Computed values

Compound; Symmetry; Case; Method; Result; observed
orthorhombic Fe₂PtPd₃Ni₂; Pmm2; biaxial ε∥ = +1.6%, (001) plane; DFT-PBEsol; cell volume per atom 13 Å^3/atom; -
trigonal Cd₂SbBr; P3m1; -; SevenNet-0 (machine-learned potential); softest optical mode frequency at q = 0 (negative if unstable) 31.07 cm-1; -
orthorhombic ZrNbSiGe; Pmm2; at 12 GPa; MACE-MPA-0 (machine-learned potential); cell volume per atom 16 Å^3/atom; -
hexagonal Ca₂Y₂CAs₂; P6̄m2; -; PET-MAD-S 1.6 (machine-learned potential); cell volume per atom 26 Å^3/atom; -
tetragonal BiScO₃; P4mm; -; MACE-MPA-0 (machine-learned potential); energy relative to the R3c phase 89.20 meV/atom; -
cubic InAl; Pm3̄m; -; DFT-PBEsol; "mean density of states in a window of roughly ±0.2 eV centred on EF 0.452 states/eV per atom; C11 45.47 GPa; C12 61.72 GPa; C44 17.24 GPa"; -
rhombohedral ReIrCu₂N₆; R3̄; at 4 GPa; DFT (LDA); mean density of states in a window of roughly ±0.2 eV centred on EF 0.586 states/eV per atom; -
ScGaAl2N4; P-42m; -; hybrid DFT (HSE06); calculated energy band gap 4.3 eV; -
monoclinic InGa₂Al₃P₆; Cm; under uniaxial strain of +1.6% in the [001] direction; DFT-PBEsol; conduction-band effective mass 0.34 mₑ; -
AgCu2Ga; F-43m; -; PET-OMat-S (machine-learned potential); cell volume per atom 14 Å^3/atom; -
hexagonal CdSe; P6₃/mmc; -; LAK; calculated minimum direct energy gap 0.768 eV; CdSe (P63mc): band gap 1.8 eV (295 K)
Fe2CoCu; Pmmm; -; MACE-MPA-0 (machine-learned potential); E_form 0.1 eV per atom; -